B3LYP-D4/C-PCM with no outer waters predicts that the aqueous [Al(C3H2O4)2(H2O)2]⁻ ion (octahedral, singlet, ligand bound by 4 carboxyl O; ligand, in any protonation state: malonate) has a length of the O–H bond to the most positive H atom of 0.972 Å, a zero-point energy (ZPE) of 423.5 kJ/mol and an Al coordination number of 6. B3LYP-D4/C-PCM with no outer waters gives aqueous [CrO2(O2)(H2O)] (roughly trigonal bipyramidal, singlet, ligand bound by 2 O; ligand, in any protonation state: peroxide) a length of the O–H bond to the most positive H atom of 0.976 Å, a zero-point energy (ZPE) of 101.4 kJ/mol and a Cr coordination number of 5. B3LYP-D4/C-PCM with no outer waters gives aqueous [Co(NH3)3(H2O)3]³⁺ (octahedral, singlet) (remark: a species may have a lower form) a length of the O–H bond to the most positive H atom of 0.974 Å, a zero-point energy (ZPE) of 522.8 kJ/mol and a Co coordination number of 6. B3LYP-D4/C-PCM with no outer waters gives the aqueous [MoO3F(H2O)]⁻ ion (distorted trigonal bipyramidal, singlet) a length of the O–H bond to the most positive H atom of 0.970 Å, a zero-point energy (ZPE) of 91.5 kJ/mol and a Mo coordination number of 5. B3LYP-D4/C-PCM with no outer waters predicts that aqueous [Zn(C2H3N3)(H2O)5]²⁺ (octahedral, singlet, ligand bound by 1 ring N, protonated at ring N; ligand, in any protonation state: 1,2,4-triazole) has a length of the O–H bond to the most positive H atom of 0.971 Å, a zero-point energy (ZPE) of 480.3 kJ/mol and a Zn coordination number of 6. B3LYP-D4/C-PCM with no outer waters predicts that [La(C4H4O6)(H2O)7]⁺ in aqueous solution (capped square antiprismatic, singlet, ligand bound by 2 carboxyl O, protonated at alcohol O ×2; ligand, in any protonation state: L-tartrate) has a length of the O–H bond to the most positive H atom of 0.970 Å, a zero-point energy (ZPE) of 676.7 kJ/mol and a La coordination number of 9. B3LYP-D4/C-PCM with no outer waters predicts that [RuF4(OH)2]2− in water (octahedral, triplet) has a length of the O–H bond to the most positive H atom of 0.972 Å, a zero-point energy (ZPE) of 89.5 kJ/mol and a Ru coordination number of 6. B3LYP-D4/C-PCM with no outer waters predicts that the aqueous [Zn(C4H4O6)(OH)(H2O)3]⁻ ion (distorted trigonal bipyramidal, singlet, ligand bound by 1 carboxyl O, protonated at alcohol O ×2; ligand, in any protonation state: L-tartrate) has a length of the O–H bond to the most positive H atom of 0.971 Å, a zero-point energy (ZPE) of 465.7 kJ/mol and a Zn coordination number of 5. B3LYP-D4/C-PCM with no outer waters gives aqueous [Ba(HO2)(H2O)8]⁺ (capped square antiprismatic, singlet, ligand bound by 1 O, protonated at O; ligand, in any protonation state: peroxide) a length of the O–H bond to the most positive H atom of 0.970 Å, a zero-point energy (ZPE) of 531.7 kJ/mol and a Ba coordination number of 9. B3LYP-D4/C-PCM with no outer waters predicts that [Al(H2O)6]³⁺(aq) (octahedral, singlet) has a length of the O–H bond to the most positive H atom of 0.973 Å, a zero-point energy (ZPE) of 400.5 kJ/mol, a harmonic Al–ligand symmetric stretching frequency of 475 1/cm and an Al coordination number of 6. B3LYP-D4/C-PCM with no outer waters gives aqueous [Ru(C2H4NO2)(H2O)4]⁺ (octahedral, singlet, ligand bound by 1 amine N and 1 carboxyl O; ligand, in any protonation state: glycinate) a length of the O–H bond to the most positive H atom of 0.971 Å, a zero-point energy (ZPE) of 451.0 kJ/mol and a Ru coordination number of 6. B3LYP-D4/C-PCM with no outer waters predicts that aqueous [Ga(NH2OH)(OH)(H2O)4]²⁺ (octahedral, singlet, ligand bound by 1 O on N, protonated at amine N; ligand, in any protonation state: hydroxylamine) has a length of the O–H bond to the most positive H atom of 0.973 Å, a zero-point energy (ZPE) of 414.2 kJ/mol and a Ga coordination number of 6.